## pristine W(110), reaction HfCp2Cl2 → Hf(C5H5)2Cl* + Cl* (HfCp2Cl2 = dichlorobis(cyclopentadienyl)hafnium) at a full inhibitor layer of butanethiol (bound by BuSH → C4H9S* + ½ H2; 6.1 per nm²), surface cell area 1.48 nm²
optB88-vdW//r2SCAN+rVV10 results
remark: not checked against measurements; a structure isn't fully relaxed; a surface atom is drawn up, over an unknown barrier; from a constrained structure, not a true saddle; its electronic state is in doubt
energy of the transition state with respect to the separated reactants: 7.02 eV
Ea from the adsorbed state: 7.54 eV

## a-SiO₂ (4.1 OH/nm²), reaction O-[C6H15Si]* + Ru(EtCp)2 → O-Ru(EtCp)* + [C6H15Si]EtCp (Ru(EtCp)2 = bis(ethylcyclopentadienyl)ruthenium) at a full inhibitor layer of (tert-butyl)(dimethylamino)dimethylsilane (bound by SiMe2(tBu)(NMe2) + H* → SiC6H15* + C2H7N; 2.1 per nm²), less one molecule per cell,, surface cell area 1.45 nm²
HSE06-D3(BJ)//r2SCAN+rVV10 results
remark: not checked against measurements; from a constrained structure, not a true saddle; one patch of a glass that a learned potential made; the slab has a lower form
energy of the transition state with respect to the separated reactants: 4.38 eV
Ea from the adsorbed state: 5.36 eV

## bare (100) face of TiN, reaction Ru(tmm)(CO)3 → Ru(tmm)(CO)2* + CO* (Ru(tmm)(CO)3 = tricarbonyl(trimethylenemethane)ruthenium) at a full inhibitor layer of butylsilane (bound by SiH3(nBu) → SiC4H11* + ½ H2; 5.6 per nm²), less one molecule per cell,, surface cell area 1.78 nm²
r2SCAN+rVV10 results
remark: not checked against measurements; an unconfirmed saddle
energy of the transition state with respect to the separated reactants: 1.43 eV
Ea from the adsorbed state: 1.95 eV
ΔETS, inhibited minus uninhibited surface, each at its best site: 2.20 eV

## a-HfO₂ (6.7 OH/nm²), reaction HfCl4 → HfCl3* + Cl* at a full inhibitor layer of butyltrihydroxysilane (bound by Si(nBu)(OH)3 + OH* → SiC4H11O3* + H2O; 4.2 per nm²), less one molecule per cell,, surface cell area 1.19 nm²
optB88-vdW//r2SCAN+rVV10 results
remark: not checked against measurements; one patch of a glass that a learned potential made; the inhibitors move aside, over an unknown barrier; the reference layer relaxed to a lower form; the top may be a constrained point on the way into the layer
energy of the transition state with respect to the separated reactants: -0.76 eV
ΔETS, inhibited minus uninhibited surface, each at its best site: 1.24 eV

## pristine Ru(0001), reaction Hf(MeCp)2Me2 → C14H19Hf* + H* (by C-H scission; Hf(MeCp)2Me2 = dimethylbis(methylcyclopentadienyl)hafnium) at a full inhibitor layer of butanethiol (bound by BuSH → C4H9S* + ½ H2; 5.7 per nm²), less one molecule per cell,, surface cell area 1.57 nm²
r2SCAN+rVV10 results
remark: not checked against measurements
energy of the transition state with respect to the separated reactants: 1.35 eV
Ea from the adsorbed state: 2.04 eV
ΔETS, inhibited minus uninhibited surface, each at its best site: 4.06 eV
energy change of reaction from isolated reactants to adsorbed products: 0.45 eV